[r2SCAN+rVV10] Hg3Te2Br2 (I213): density = 7.69 g/cm³, energy above competing phases = -57 meV/atom, cohesive energy = 1.87 eV/atom; vs experimental value: density = 7.59 g/cm³ (cubic, calculated from X-ray cell)